Calculated properties

Within r2SCAN, the (112) face of VCu2AgTe4 [P-42m] (remark: may be polar) is found to have a surface energy σ of 0.49 J m⁻².

Within r2SCAN, the (10-2) face of ReMo5CuCa17O36 [P1] is found to have a surface energy σ of 0.94 J m⁻².